Calculated properties

With DFT (PBEsol), we obtain for SnSiC2 (P3m1) ([1-100] axis strained uniaxially by +3%) a mean transverse strain of -0.538 %.

Calculations on cadmium zinc sulfide (CdZn5S6) (R3m) ([0001] axis strained uniaxially by +2%) with DFT (PBEsol) yield a mean transverse strain of -0.525 %.

Calculations on W4SeTe7 (P3m1) ([1-100] axis strained uniaxially by -2%) with rev-vdW-DF2 yield a mean transverse strain of 0.387 %.

With DFT (PBE), we obtain for In2Tl2IClBr2 (P4mm) ([110] axis strained uniaxially by -1.2%) a mean transverse strain of 0.288 %.

Calculations on Ge5Si3 (P3m1) ([1-100] axis strained uniaxially by +0.8%) with DFT (PBEsol) yield a mean transverse strain of -0.156 %.

With DFT (PBE), we obtain for InAlSb2 (R3m) (-1% uniaxial strain along [0001]) a mean transverse strain of 0.221 %.

Calculations on strontium nickel germanide (SrNi2Ge2) (I4/mmm) ([001] axis strained uniaxially by +2%) with DFT (PBE) yield a mean transverse strain of -0.539 %.

With DFT (PBE), we obtain for magnesium manganese oxide (Mg4MnO5) (R-3m) ([0001] axis strained uniaxially by -1.6%) a mean transverse strain of 0.316 %.